First-principles data

crystal  symmetry  theory  bulk modulus B0 [GPa]
C8H10N4OS2  P21  r2SCAN+rVV10  13
C14 TiZn2  -  r²SCAN  118